Formula	System	Method	Remark	Result
a free-standing (001) film of 6 cation layers cut from tetragonal (P42/nmc) HfO2	indexed on a 3.6 × 3.6 × 5.2 Å cell, with 2 NH3 taken up on each face per 25 Å² cell	one-shot HSE06 on r2SCAN+rVV10 orbitals and geometries	not checked against measurements; the lowest empty level may be a vacuum state; it may have no barrier to the lower form; sensitive to the arrangement of H; only metastable; the k-mesh can miss a band edge	electron affinity (mean of both faces) 0.64 eV; calculated band gap (counting any surface states) 4.45 eV
isolated slab with 5 metal-atom layers built from bulk P42/nmc ZrO2 in the (101) orientation	1 O removed from each face of the 45 Å² slab cell with 2 F added for each one, indexed using cell edges of 3.6, 3.6 and 5.2 Å	r2SCAN+rVV10	not checked against measurements; the k-mesh can miss a band edge	electron affinity (from the bulk band edge, mean of both faces) 3.78 eV
a free-standing (010) film of 6 cation layers cut from monoclinic (P21/c) Hf0.5Zr0.5O2	Hf and Zr in alternate planes, with 1 H2O taken up on each face per 27 Å² cell	HSE06 on r2SCAN+rVV10 geometries	not checked against measurements; sensitive to the arrangement of H; the k-mesh can miss a band edge	electron affinity (from the bulk band edge, face with the higher vacuum level) 2.47 eV; electron affinity (from the bulk band edge, face with the lower vacuum level) 2.24 eV
free-standing α-PbO2-type (Pbcn) TiO2(001) slab with 5 cation layers	indices based on a 4.5 × 5.5 × 4.9 Å unit cell, bare surfaces	HSE06 on r2SCAN+rVV10 geometries	not checked against measurements; the k-mesh can miss a band edge	electron affinity (from the bulk band edge, mean of both faces) 3.83 eV
free-standing (110) film of 16 cation layers cut from zinc blende (F-43m) AlN	indices based on a 4.4 × 4.4 × 4.4 Å unit cell, bare surfaces	r2SCAN+rVV10	not checked against measurements; the k-mesh can miss a band edge	electron affinity (from the bulk band edge, mean of both faces) 2.55 eV
4-cation-layer free-standing (100) slab of NaCl-type GaN (Fm-3m)	zero adsorbate coverage	HSE06 on r2SCAN+rVV10 geometries	not checked against measurements; the k-mesh can miss a band edge	electron affinity (from the bulk band edge, mean of both faces) 3.19 eV
a free-standing (101) film of 6 cation layers cut from rutile (P42/mnm) SnO2	with 1 × (3 O replaced by 2 N) on each face per 27 Å² cell	one-shot HSE06 on r2SCAN+rVV10 orbitals and geometries	not checked against measurements; a one-shot gap may be too wide; the k-mesh can miss a band edge	electron affinity (mean of both faces) 5.36 eV; calculated band gap (counting any surface states) 2.06 eV